Crystal & Space group & System & Theory & Remark & Result \\
\hline
In$_{4}$NSb$_{3}$ & Pmm2, #25 & - & HSE06 & - & cell volume per atom 29 Å3/atom \\
Rb$_{2}$Li$_{2}$ZrTe$_{4}$ & C222, #21 & - & WC & - & cell volume per atom 35 Å3/atom \\
Sc$_{2}$AlN$_{3}$ & I4/mmm, #139 & under biaxial strain of +2% in the (001) plane & optB86b-vdW & - & calculated direct gap E$_{g}$,dir 0.428 eV \\
AuAl$_{3}$P$_{4}$ & P3m1, #156 & - & PET-OMat-S (machine-learned potential) & - & E$_{form}$ -0.4 eV per atom \\
CsCl$_{3}$ & R$\bar{3}$m, #166 & - & LDA & - & E$_{form}$ -1.5 eV per atom \\
Li$_{4}$CuAsBrCl & Imm2, #44 & - & r²SCAN+D3(BJ) & - & cell volume per atom 21 Å3/atom \\
PbCd5S6 & R3 & - & M05-2X & - & calculated direct gap E$_{g}$,dir 4.606 eV \\
Al$_{4}$P$_{3}$As & R3m, #160 & under biaxial strain of -0.5% in the (0001) plane & RS-DDH & - & calculated band-gap energy 2.1 eV \\
ZnIn$_{2}$SiN$_{4}$ & I$\bar{4}$2m, #121 & - & r²SCAN+D3(BJ) & - & cell volume per atom 13 Å3/atom \\
SrPbF$_{6}$ & R$\bar{3}$m, #166 & - & PBEsol & - & electron band mass 0.59 m₀ \\
BaAu$_{2}$Ga$_{2}$ & I4/mmm, #139 & +0.75% strain applied along the [001] axis & HSE12 & - & calculated band-gap energy 0.0 eV \\
cubic KZnF$_{3}$ & - & - & optB88-vdW & - & calculated direct gap E$_{g}$,dir 5.419 eV \\
Ga$_{3}$Al$_{2}$N$_{2}$As$_{3}$ & R3m, #160 & with the lattice vectors of Ga$_{3}$Al$_{2}$N$_{2}$P$_{3}$ & SevenNet-l3i5 (machine-learned potential) & - & lowest optical phonon frequency at Γ (imaginary shown as negative) 30.55 cm-1 \\
SrCuAg & P$\bar{6}$m2, #187 & - & optB88-vdW & - & elastic constant C$_{33}$ 49.03 GPa; elastic constant C$_{44}$ 22.20 GPa; Poisson's ratio ν$_{H}$ in the Hill approximation 0.307; polycrystalline longitudinal sound velocity 3.491 km/s; isotropic aggregate V$_{S}$ 1.841 km/s; elastic Debye temperature θ$_{D}$ 210.1 K \\
MgHg$_{2}$Zn$_{2}$S$_{5}$ & Imm2, #44 & - & PBEsol & - & cell volume per atom 22 Å3/atom \\
SrTiBr$_{6}$ & R$\bar{3}$m, #166 & - & HSE06 & - & calculated band-gap energy 2.6 eV \\
Cs$_{2}$RbTlF$_{4}$ & P2/m, #10 & - & HSE12s & - & cell volume per atom 25 Å3/atom \\
HfTeH$_{2}$ & R3m, #160 & - & RPA@r²SCAN & doubtful: it includes the strain energy of another functional's geometry & E$_{form}$ -0.5 eV per atom \\
YLuCuO$_{2}$ & I4mm, #107 & - & optPBE-vdW & - & average DOS within approximately ±0.2 eV of the Fermi level 0.230 states/eV per atom \\
Ti4GaN2S & P-6m2 & on the lattice of Ti4GaC2S & r2SCAN & - & average distance from each atom to its closest neighbor 2.255 Å; avg. NN distance at the N site (6 neighbors) 2.123 Å \\
Mg$_{4}$STe$_{3}$ & Amm2, #38 & - & AM05 & - & calculated band-gap energy 1.7 eV \\
Zr$_{3}$N & P6$_{3}$22, #182 & - & PBEsol & - & cell volume per atom 18 Å3/atom \\
CsKNa$_{2}$Se$_{2}$ & P4mm, #99 & with the lattice vectors of CsKNa$_{2}$S$_{2}$ & HSE06 & - & calculated direct gap E$_{g}$,dir 3.350 eV \\
SrGe$_{4}$O$_{9}$ & C2, #5 & - & HISS & - & elastic Debye temperature θ$_{D}$ 506.5 K \\